Simulation summary

r2SCAN+rVV10 gives GaCaBr in P-3m1, no. 164 a ρ of 3.83 g/cm3, an atomization energy per atom of 3.64 eV/atom and a DOS at the Fermi level of 0.156 per eV per atom.
r2SCAN+rVV10, for the best-conducting or the mean polarisation predicts that Ba3SbF4 in P4/mmm, no. 123 has a lowest plasmon energy for the electric field along the most conductive direction or averaged over directions of 1.90 eV.